First-principles data

| Compound | Symmetry | Case | Theory | Result |
|---|---|---|---|---|
| Ba3SrO4 | Cmmm | - | r2SCAN | formation enthalpy -2.8 eV per atom |
| hexagonal MoN2 | P63/mmc, no. 194 | -2.4% [11-20] uniaxial strain | r2SCAN | atomic volume 9 A^3/atom |
| trigonal GeSi3 | P3m1, no. 156 | +2.4% isotropic strain within the (0001) plane | r2SCAN | εzz (z normal to the (0001) plane) -0.606 % |
| tetragonal BaLa2YRu | P4/mmm, no. 123 | - | PBEsol | elastic stiffness c33 70.19 GPa; elastic stiffness c44 15.29 GPa; orientationally averaged unscreened plasma frequency 2.906 eV; in-plane Drude plasma frequency 2.890 eV; Drude ħω_p (c-axis component) 2.939 eV; orientation-averaged ρλ product 20.84 10⁻¹⁶ Ω m² |